Computed values

PBEsol on HSE06 geometries predicts that a Ta interstitial in zinc-blende GaAs (charge +1, spin 1, about C3v symmetry, nucleus: As with 4 Ga at 2.47 to 2.55 Å and 1 Ta at 2.83 Å, 2.83 Å from the atom with the most spin, mean of 3 alike) has an eQV_zz/h at the ⁷⁵As nucleus of 17.2 MHz and an integrated spin magnetization in the atom's Voronoi volume of 0.098 electrons.